Calculated properties

When tetragonal BaAcO2Br in I4mm is calculated with r2SCAN+rVV10, the E<sub>hull</sub> is 35 meV/atom, the cohesive energy is 5.82 eV per atom, the ρ<sub>calc</sub> is 6.41 g/cc and the heat of formation with spin-orbit effects included is -3.166 eV per atom.
When K<sub>3</sub>La(PO<sub>4</sub>)<sub>2</sub> in P2<sub>1</sub>/m is calculated with DFT (r2SCAN), the cell volume per atom is 15 Å³/atom.
We ran DFT (r2SCAN) on Y<sub>2</sub>ZnIn<sub>2</sub> in C2/m and found that its cell volume per atom is 25 Å³/atom.
We ran DFT (r2SCAN) on Y<sub>2</sub>Mn<sub>7</sub>B<sub>3</sub> in P6/mmm and found that its minimum manganese–boron bond distance d<sub>min</sub> is 2.13 angstrom, its nearest-neighbour spacing d(Mn–Mn) is 2.60 angstrom and its minimum yttrium–manganese bond distance d<sub>min</sub> is 2.99 angstrom.
We ran DFT (r2SCAN) on Ta4SiC2P in P-6m2 and found that its real part of the relative permittivity at 633 nm is 2.2 and its Im(ε) at 633 nm is 25.
We ran r2SCAN+U on perovskite NaVF<sub>3</sub> and found that its V<sub>zz</sub> at the Na nucleus is -0.76 ×10²¹ V/m², its EFG asymmetry parameter η at the Na site is 0.54, its magnitude of the Na quadrupole coupling constant is 1.91 MHz, its highest nuclear quadrupole resonance frequency of sodium is 1.00 MHz, its V<sub>zz</sub> at the V nucleus is 0.39 ×10²¹ V/m² and its EFG asymmetry parameter η at the V site is 0.22.
We ran DFT (r2SCAN) on LuMn<sub>2</sub>Ge<sub>2</sub> in I4/mmm and found that its 5d orbital population per Lu atom (occupied states) is 2.2, its DOS-weighted average of E − E<sub>F</sub> over occupied Lu 5d states is -2.93 eV, its 4f orbital population per Lu atom (occupied states) is 14, its DOS-weighted average of E − E<sub>F</sub> over occupied Lu 4f states is -5.30 eV, its 3d orbital population per Mn atom (occupied states) is 5.7 and its DOS-weighted average of E − E<sub>F</sub> over occupied Mn 3d states is -2.79 eV.
We ran DFT (r2SCAN) on UPu2N4 in Pbam and found that its E<sub>form</sub> is -1.6 eV per atom.
We ran DFT (r2SCAN) on Cs<sub>3</sub>ScTa<sub>2</sub>O<sub>8</sub> in P-3m1 and found that its E<sub>hull</sub> is 59 meV/atom, its cohesive energy is 6.06 eV per atom, its ρ<sub>calc</sub> is 5.67 g/cc and its heat of formation with spin-orbit effects included is -2.867 eV per atom.
We ran DFT (r2SCAN) on Ag<sub>4</sub>Te<sub>2</sub>S in C2/m and found that its V<sub>zz</sub> at the Te nucleus is 51.8 ×10²¹ V/m², its EFG asymmetry parameter η at the Te site is 0.05, its V<sub>zz</sub> at the S nucleus is -7.44 ×10²¹ V/m², its EFG asymmetry parameter η at the S site is 0.05, its magnitude of the S quadrupole coupling constant is 12.5 MHz and its highest nuclear quadrupole resonance frequency of sulfur is 6.25 MHz.
We ran DFT (r2SCAN) on ZrPtZn in P-62m and found that its E<sub>form</sub> is -0.9 eV per atom.
We ran DFT (r2SCAN) on CaRh6Sn3Si in P-6m2 and found that its CIELAB lightness is 77, its colour parameter a* is 1, its CIE 1976 b* coordinate is 2 and its chroma in the CIE L*a*b* colour space is 2.